Calculated properties

With RPBE molecular dynamics, we obtain for one impact of a neutral 35 eV Ar atom on GaN(0001) with three Cl for every four top Ga atoms (incident at 0° to the surface normal, trajectory 1.42 Å from Cl (height 1.8 Å above the top) and 0.16 Å from Ga (depth 0.1 Å below the top), 0 K slab) (remark: not checked against measurements; one trajectory, not a mean) a greatest depth of the Ar (below the host's highest atom, negative above it) of -0.85 Å and a greatest recoil energy of any of the slab's atoms of 8.07 eV.
Calculations on one impact of a neutral 25 eV Ar atom on Si(100)-(2×1), with one H on each dimer atom, after adding 2.5 HCl per nm² (0 K slab, normal-incidence trajectory whose line lies 0.89 Å from H 0.8 Å under the top and 0.40 Å from Si 2.1 Å under the top) with r2SCAN molecular dynamics (remark: one trajectory, not a mean) yield a greatest depth of the Ar (below the host's highest atom, negative above it) of 1.70 Å, a closest approach of the projectile to any Cl atom of 2.84 Å, a closest approach of the projectile to any H atom of 1.83 Å, a closest approach of the projectile to any Si atom of 1.60 Å, a greatest recoil energy of any of the slab's Si atoms of 11.32 eV and a greatest recoil energy of any of the slab's H atoms of 2.09 eV.
With r2SCAN molecular dynamics, we obtain for one impact of a neutral 25 eV Ar atom on α-quartz SiO2(0001) with 9.7 geminal silanols per nm², after adding 2.8 HF per nm² (incident along the normal, on a line that passes 1.49 Å from H 2.4 Å above the top and 1.65 Å from O 1.6 Å above the top, slab at 0 K) (remark: one trajectory, not a mean) a greatest depth of the Ar (below the host's highest atom, negative above it) of -0.36 Å, a closest approach of the projectile to any F atom of 3.16 Å, a closest approach of the projectile to any H atom of 1.76 Å, a closest approach of the projectile to any O atom of 1.71 Å and a closest approach of the projectile to any Si atom of 2.85 Å.